First-principles data

[BEEF-vdW] Y6CoCu5 (C2/m, monoclinic), lithium atom occupying a copper lattice site (site 2 of 3), 1 out of 10: substitution energy E_sub = 0.66 eV
[HSE06 hybrid DFT] Mg2AuGa2 (C2/m, monoclinic), copper atom occupying a gold lattice site, 1 out of 6 (remark: doubtful: it includes the strain energy of another functional's geometry): substitution energy E_sub = 0.82 eV
[BLYP] Na4MgGe2Se6 (C2), Ca substituting for Na (site 4 of 4), 1 in 8 (remark: doubtful: it includes the strain energy of another functional's geometry): substitution energy E_sub = -1.15 eV
[r2SCAN meta-GGA] stannite-type Cu2ZnSnS4, palladium atom occupying a zinc lattice site, 1 out of 4: substitution energy E_sub = 1.90 eV
[r2SCAN+rVV10] NbTe5 (Cmcm, orthorhombic), tantalum atom occupying a niobium lattice site, 1 out of 6: substitution energy E_sub = 0.39 eV
[DFT-LDA] ScOCl, I substituting for Cl in a sheet, 1 in 8 (remark: doubtful: it includes the strain energy of another functional's geometry): substitution energy E_sub = 0.99 eV
[PET-OMat-S (machine-learned potential)] D03-ordered Fe3Al, nickel atom occupying an aluminum lattice site, 1 out of 8: substitution energy E_sub = 0.98 eV
[r2SCAN+SOC] ScZrP2 (P4/mmm), Sb substituting for P (next to 2 Sc and 4 Zr), 1 in 16: substitution energy E_sub = 2.03 eV
[PET-OMAD-S (machine-learned potential)] Nb3AsSe3 (P6_3/m, hexagonal), antimony atom occupying an arsenic lattice site, 1 out of 4: substitution energy E_sub = 1.20 eV
[DFT (PBEsol)] HfNiAl (P-62m, hexagonal), silver atom occupying a nickel lattice site (6-fold site), 1 out of 9: substitution energy E_sub = 1.80 eV
[BEEF-vdW] PdZn7 (Fm-3m, cubic), indium atom occupying a zinc lattice site (next to 12 Zn), 1 out of 28 (remark: doubtful: it includes the strain energy of another functional's geometry): substitution energy E_sub = 0.84 eV
[DFT (PBEsol)] Sc2Ir3Ga (P-3m1), In substituting for Ga, 1 in 6: substitution energy E_sub = 0.68 eV
[PET-OMAD-S+D3(BJ) (machine-learned potential)] CdSiP2 (I-42d), Br substituting for P, 1 in 16: substitution energy E_sub = 0.98 eV
[r2SCAN+D3(BJ)-ATM] Ti2IrGe2 (C2/m, monoclinic), arsenic atom occupying a germanium lattice site (4-fold site), 1 out of 12: substitution energy E_sub = 0.08 eV
[r2SCAN meta-GGA] Sc2Rh5AlB2 (P4/mbm, tetragonal), phosphorus atom occupying a boron lattice site, 1 out of 8: substitution energy E_sub = -0.18 eV
[HSE06 hybrid DFT] La2Sn2O7 (Fd-3m), Y substituting for La, 1 in 8: substitution energy E_sub = -0.20 eV